{"formula": "reaction N2H4* → 2 NH2* on Ru(0001) precovered with 1.3 dmbd per nm²", "case": "1.59 nm² cell, dmbd: 2,3-dimethylbutadiene", "xc": "optB88-vdW//rev-vdW-DF2", "remark": "the same calculation in rev-vdW-DF2 missed its lab check on clean surfaces' barriers; any barrier to entering the layer is left out", "energy of the transition state relative to the gas-phase reactant [eV]": -1.02}
{"formula": "amorphous SiO2 surface at a coverage of 4.1 OH per nm²", "case": "surface O atom (bonded to Si, and to V of the adsorbate; accepting an H bond from O; 0.6 Å below the adsorbate-free surface's top heavy atom; one of 2 alike) beside the adsorbed product of the step O-H* + O-VOCl2* → (O)2VOCl* + HCl (earlier: VOCl3 binds at O-H and loses Cl as HCl), surface coverage 0.69 nm⁻²", "xc": "r2SCAN+rVV10", "remark": "one small patch, and a learned potential made the glass; the surface is metastable, as it has a lower form; the product may have lower forms", "bond length O-Si [Å]": 1.65, "bond length O-V (to the adsorbate) [Å]": 1.78, "hydrogen-bond length from H to its acceptor (accepted from O) [Å]": 1.87}